amorphous SiO2 surface bearing 4.1 OH groups per nm², reaction O-H* + HfCl4 → O-HfCl3* + HCl at a full inhibitor layer of butylphosphonic acid (bound by BuPO3H2 + OH* → PC4H10O3* + H2O; 3.4 per nm²), 1.45 nm² surface unit cell, gas-phase pressure of 10 Pa; transition-state theory on optB88-vdW//r²SCAN+rVV10 (remark: not checked against measurements; an unconfirmed saddle; one patch of a glass that a learned potential made; the slab has a lower form; with estimated vibrations); lg(k/s⁻¹) for the reaction starting from the adsorbed state, 250 °C -10.2
amorphous InGaZnO4, Ga atom (bonded to 5 O; to 4 O without the defect; 2.59 Å from the defect) at an O vacancy holding one H (charge -1; as H on metal; the missing O was bonded to 1 In, 1 Ga and 1 Zn; nearest metals In at 1.5 Å, Ga at 1.6 Å, Ga at 2.6 Å, Ga at 3.5 Å and Ga at 3.6 Å); HSE06 on r²SCAN geometries (remark: such values missed their lab check; a learned potential made the glass; the structure isn't a minimum in HSE06; metals trap two of the electrons, and in HSE06 such forms are almost never as stable as charge +1); C_Q (e²qQ/h) of ⁷¹Ga 31.2 MHz